First-principles data

compound; method; remark; thermochemical threshold energy at 0 K [eV]
electron-induced dipolar dissociation of gaseous HfF₂(NH₃) into F⁻ and HfF(NH₃)⁺; PBE0-D3(BJ)//ωB97X-D3(BJ); "not checked against measurements; the spin-orbit correction may lower a closed shell slightly too much"; 9.22